compound & space group & case & method & result \\
\hline
HfMoGe & Pnma & (112) surface & DFT-r2SCAN & electron work function 4.25 eV \\
30 nm film of Ga₂₄In₁₂N₃₆ doped with beryllium & - & - & VASP (PBE+U) & trap level above the valence band edge 0.6493 eV; activation energy for electron capture 0.430 eV; common logarithm of the Shockley–Read–Hall recombination lifetime -6.53 s; decimal logarithm of the internal quantum efficiency at 10 amperes per square centimetre 1.83 % \\